formula, symmetry, case, method, DOS within ~0.4 eV of EF [states/eV per atom]
delta-molybdenum mononitride, P63mc, +0.75% biaxial strain parallel to (0001), rev-vdW-DF2, 0.386